Computed values

an excess Ru atom in non-crystalline WO3 (+3 charge state, average over supercells) was studied in r²SCAN (remark: a learned potential made the glass), where its Ru Bader charge, initial configuration of migration equals 1.75 e, its N↑ − N↓ in the initial state of migration equals 3 Bohr magnetons, its d_min(Ru–X), X = any atom, migration initial state equals 1.85 Å and its strain energy of the amorphous host at the initial state of the hop equals 3.45 eV. A top Hf atom (originally bonded to 6 F) carrying 3 H (the surface has 3 F fewer) on HfF4(-111) (1.78 nm² cell) was studied in r2SCAN+rVV10, where its atoms-in-molecules (AIM) Bader charge of Hf equals 2.67 e, its total ligand charge from Bader analysis equals -1.63 e, its Hf atom outward displacement equals -0.37 Å, its smallest bond length linking the hafnium atom to the surface equals 2.09 Å and its no. of Hf-surface bonds left equals 2. CH3/NiAl(100) adlayer system with Al termination (supercell area of 1.0 nm²) was studied in rev-vdW-DF2 (remark: not checked against measurements; a forced packing, past saturation), where its average binding energy per adsorbate at 12.1 per nm², with negative meaning bound equals -1.84 eV. the reaction H2* → 2 H* on Mo(321) precovered with 2.4 (Cp) per nm² (1.67 nm² cell) was studied in rev-vdW-DF2 (remark: the layer has a lower arrangement that the search missed), where its d(H–H) at the saddle point for the bond being cleaved equals 1.00 Å, its magnitude of the imaginary frequency at the transition state in the rigid-slab approximation equals 388 cm^-1, its q_ads(TS), net Bader charge equals -0.32 e and its change in forward activation energy on including zero-point energy equals -0.06 eV. Al on Hf's site next to S on O's site in monoclinic HfO2 (P21/c) (charge 0, spin 1/2, on the O site with 3 Hf at a mean 2.08 Å, about C1 symmetry, nucleus: Al with 4 O at 1.76 to 2.09 Å and 1 S at 2.25 Å, part of the defect, 2.25 Å from the atom with the most spin) was studied in DD-PBE0 on HSE06 geometries (remark: this charge is never the stable one; the isotropic part lacks core polarization), where its a_iso(²⁷Al) equals -7.76 MHz and its axial part b of the aluminum-27 hyperfine interaction (A∥ = A_iso + 2b) equals 0.85 MHz. An O atom (neighbours Ga at 1.80 Å (which has 4 O), In at 2.05 Å (6 O), In at 2.16 Å (6 O); 2.2 Å from the defect) at an O vacancy (charge +2; the missing O was bonded to 1 In and 2 Ga; nearest metals Ga at 2.3 Å, In at 2.5 Å, Ga at 2.6 Å, In at 3.1 Å and In at 3.6 Å) in a-In–Ga–Zn–O with cation ratio In:Ga:Zn = 2:1:1 (spectrum broadened by 1 eV, photon energies calibrated using the experimental ZnO peak) was studied in r2SCAN with half a core hole (remark: not checked against measurements; a learned potential made the glass), where its O K-edge XANES peak height (absolute cross section, peak 1 of 4) equals 1.04 Mb, its oxygen K-edge photoabsorption cross section at peak 2 of 4 equals 1.00 Mb, its O K-edge absorption cross section at the 3rd of 4 peaks equals 0.77 Mb and its O K-edge XAS peak cross-section (peak 4 of 4) equals 0.41 Mb. The band of the C-C stretch of CH3 bonded to C (mixed with the symmetric N-C stretch of CH bonded to two C and N; Ru-N stretch of N bonded to two C and Ru; the 4th highest in wavenumber of 4 such; one mode per cell) at the reacting site after the step SiH3(NiPr2) → SiH3* + NiPr2* on clean Ru(0001) (1.0 nm² surface cell) was studied in GGA-PBEsol (remark: the product may have lower forms), where its mean bond distance of the stretching bonds equals 1.525 Å. 2H-WSe2 (P63/mmc) with Cl on 6.25% of the Se sites (2.0×10²¹ cm⁻³) (bulk layered crystal, periodic array of neutral dopants, at the undoped r2SCAN+rVV10 lattice, no spin-orbit coupling) was studied in r2SCAN on r2SCAN+rVV10 geometries (remark: not checked against measurements), where its Bloch spectral weight of the unfolded band at the Fermi level E_F equals 64 %, its proportion of the band's wavefunction weight on Cl sites at E = E_F equals 3.4 % and its pre-doping band weight on the replaced atom at E_F equals 2.3 %. Be solute atom at an Os lattice site near the I2 SF on (0001) of hexagonal Os (P63/mmc) was studied in r²SCAN, where its Bader charge of Be at the site nearest the fault plane equals 1.52 e, its nearest-neighbour distance of Be at the site closest to the fault plane equals 2.688 Å, its net atomic charge of Be from Bader analysis, far from the fault equals 1.57 e, its distance between Be and its closest neighboring atom, far from the fault equals 2.663 Å and its relaxation volume far from the fault equals -2.8 Å^3. An N atom (bonded to 2 C and Hf; one of 2 alike) of intact adsorbed HfCp(NMe2)3 on (100)-oriented Si0.5Ge0.5 with a bare surface (tilted dimers, p(2×2) superstructure) (at a coverage of 0.82/nm²) was studied in HSE06 ΔSCF on r2SCAN+rVV10 geometries (remark: its lab check passed, but had no case like this; one random arrangement of the alloy; partly dissociated, with a bond stretched by over 18%; at best metastable, as a reacted form is lower), where its binding energy E_b of the nitrogen 1s level with respect to the vacuum level of the surface without adsorbates (calibrated to one measured line) equals 402.55 eV. Within rev-vdW-DF2, Al(CH3)2 on Al-terminated RuAl(100) with 1.9 preadsorbed PF3 per nm² (supercell area of 1.07 nm²) is found to have a shortest interfacial Al–Ru bond, adsorbate Al to surface Ru of 2.48 Å, a shortest Al(adsorbate)–Al(surface) bond length of 2.59 Å, a shortest interfacial C–Al bond, adsorbate C to surface Al of 2.23 Å, a d_max(Al-C) within the adsorbate of 2.12 Å and a d_max(C-H) within the adsorbate of 1.11 Å. A surface N atom (bonded to 2 H and Ga, and to Hf of the adsorbate; donating an H bond to N; 0.1 Å above the adsorbate-free surface's top heavy atom) beside the adsorbed product of the step N-H* + Hf(NMe2)4 → N-Hf(NMe2)3* + HNMe2 on GaN(10-10) surface with every topmost Ga capped by one NH2 and every topmost N by one H (at a coverage of 1.01/nm²) was studied in r2SCAN ΔSCF on r2SCAN+rVV10 geometries (remark: its lab check passed, but had no case like this; the product may have lower forms), where its binding energy E_b of the nitrogen 1s level with respect to the vacuum level of the surface without adsorbates (calibrated to one measured line) equals 402.33 eV, its N 1s BE shift from the substrate signal equals 1.26 eV, its initial-state part of BE(N 1s) − BE(substrate N 1s) equals 0.00 eV and its ΔBE_final(N 1s) vs. substrate peak equals 1.26 eV. An O atom (bonded to 3 Ga; 2.84 Å from the defect) at an O vacancy holding one H (charge -1; as H on metal; the missing O was bonded to 1 Ga and 3 Zn; nearest metals Ga at 1.8 Å, Zn at 2.6 Å, Zn at 2.6 Å, Zn at 2.7 Å and Ga at 2.8 Å) in amorphous ternary oxide containing gallium and zinc in a mole ratio of 1 to 1 was studied in HSE06 on r2SCAN geometries (remark: such values missed their lab check; a learned potential made the glass; metals trap two of the electrons; includes a lasting rearrangement of the glass), where its ¹⁷O QCC (C_Q) equals 6.17 MHz. The N_Si–Sb_Si pair in Si-I (lowest formation energy configuration for each q) was studied in HSE, where its algebraically smallest eigenvalue of P_ij, the elastic dipole tensor, in the 0 charge state (positive if the crystal expands) equals -14.4 eV, its intermediate eigenvalue of the elastic dipole tensor in charge state 0 (positive for lattice expansion) equals -14.4 eV and its largest principal value of the elastic dipole tensor in charge state 0 (positive for lattice expansion) equals 7.2 eV. The band of the C-H stretch of CH bonded to two C and Ru (4 modes per cell) at the reacting site before the step O-H* + O-Ru(EtCp)* → (O)2Ru* + EtCpH (earlier: Ru(EtCp)(dmpd) binds at O-H and loses dmpd as Hdmpd; dmpd = 2,4-dimethylpentadienyl) on amorphous SiO2 with 4.1 OH per nm² (1.5 nm² cell) was studied in GGA-PBEsol (remark: such values missed their lab check in r2SCAN+rVV10; one small patch, and a learned potential made the glass), where its intensity-weighted band centre (harmonic) equals 3130 cm^-1. the aqueous conversion of [Ti(C6H4O2)2(OH)2]²⁻ (distorted octahedral, singlet, ligand bound by 4 phenolic O) to [TiO(C6H4O2)2]²⁻ (square pyramidal, singlet, ligand bound by 4 phenolic O) (balanced by liquid water; ligand, in any protonation state: catecholate) was studied in LC-ωPBE-D3(BJ)/SMD//B3LYP-D4 with no outer waters (remark: not checked against measurements), where its standard ΔG at 25 °C equals 1.0 kJ/mol. the aqueous oxidation of the Si-H bond of Si-H at a corner of a ten-atom cage cut from silicon and capped with H, as on a (111) face (a cluster model of silicon) by H2O2 with HCl (extra explicit H2O: 3, etchant: 1 M and preassociated, oxidation: single-step) was studied in ωB97M-V/SMD//B3LYP-D4 (remark: this method missed its lab check; B3LYP-D4 and ωB97M-V disagree, so the saddle may be misplaced; probably too high, as this functional overestimates saddles with a long O-O bond), where its ΔG‡(25 °C, largest rise from reactants or any earlier minimum) equals 139.8 kJ/mol and its log10 of the per-bond transition state theory rate in s⁻¹ at 25 °C with 1 M preformed etchant complex equals -11.7. Within HSE, V_Si with 2 H atoms added, near the interface of Si3N4 on Si(001) (distance from interface 1 into the Si: 1.2 Å) (remark: one site in one model; one charge is only metastable; includes a wider rearrangement of the stack; this method missed its lab check) is found to have a defect level (+2/+1) above E_V of silicon of -0.58 eV, a defect level (+2/0) above E_V of silicon of -0.83 eV, a defect level (+1/0) above E_V of silicon of -1.08 eV, a defect level (0/-1) above E_V of silicon of 2.07 eV and a defect level (0/-2) above E_V of silicon of 1.79 eV. Al on C's site next to interstitial H in C (Fd-3m) (net spin 1 μB at charge -1 and 0 μB at charge -2) was studied in HISS (remark: the pair isn't bound at some charges; such values missed their lab check), where its structural relaxation energy of the q = -1 state from the atomic positions of the q = -2 state equals 0.22 eV, its Huang–Rhys factor on the q = -1 potential energy surface, starting from the q = -2 structure equals 2.7, its ħΩ (charge -1, -1/-2 configuration coordinate) equals 84 meV, its structural relaxation energy of the q = -2 state from the atomic positions of the q = -1 state equals 0.27 eV, its Huang–Rhys factor on the q = -2 potential energy surface, starting from the q = -1 structure equals 3.2 and its ħΩ (charge -2, -1/-2 configuration coordinate) equals 84 meV. the C interstitial at the coincidence-lattice interface between Si-terminated CoSi2(111) and Ti(0001) (one solute per 0.86 nm² of interface, lattice-matched at 7:12 surface cells with a 10.9° twist, mismatch strain of -2.2% and -2.2% taken up by Ti) was studied in GGA-PBEsol (remark: not checked against measurements; an idealized interface, with no sites tried inside the Ti; the partner has distorted; it's nearly two separate defects in one place; it has slipped into the other material's first layer; the interface was relaxed in a higher electronic state), where its segregation energy from its most stable form, which pushes one Co off its site into an interstice, in bulk CoSi2 (negative if bound) (most stable site) equals -4.15 eV. Within rev-vdW-DF2 with HSE06 band edges, the Er_Al defect in cubic ordered AlSb0.125As0.875 (F-43m) (ordered-alloy host, Wyckoff position 16e, coordinated by 4 As atoms (mean bond length 2.48 Å), elemental reservoirs) (remark: the guest's 4f shell is frozen; not checked against measurements) is found to have a midgap formation energy of -0.15 eV and a ground-state defect charge for E_F − E_V = E_g/2 of 0.00 e. layer of B adatoms on the (100) surface of Rh (supercell area of 1.16 nm²) was studied in RPBE//rev-vdW-DF2 (remark: the surface itself rearranges; may be far too high, as forms that rebuild the surface were set aside), where its integral formation energy per adsorbate at 23.2 nm⁻², BH3(g)/H2(g) references equals -1.28 eV. Within r2SCAN+rVV10, a 2-atom Au cluster on monolayer 1T-PtSe2 (lowest form found, unreacted with the surface) (remark: this method missed its lab check) is found to have a cluster binding energy per atom vs. separated adatoms on the surface (positive = bound) of 0.47 eV, a single-atom removal energy, referenced to an isolated adatom on the surface of 0.93 eV, an energy per atom relative to the bulk metal of 1.80 eV and an E_bind per atom, free-atom reference (positive = stable) of 2.02 eV. Within r²SCAN, an O atom (bonded to 2 In, 1 Ga and 1 Zn; 2.54 Å from the defect) at interstitial H (charge +1; as a hydroxyl; nearest metals Zn at 2.4 Å, Ga at 2.5 Å, In at 2.7 Å, Zn at 2.8 Å and Zn at 2.9 Å) in a-In–Ga–Zn–O with cation ratio In:Ga:Zn = 1:2:1 (remark: not checked against measurements; a learned potential made the glass; without the cell's charged background, about 0.2 eV higher per unit of positive charge; with the core hole its sign may differ) is found to have an initial-state chemical shift of the O 1s binding energy from its mean in the defect-free film of -0.01 eV and a change in the atom's initial-state O 1s binding energy on introducing the defect of -0.21 eV.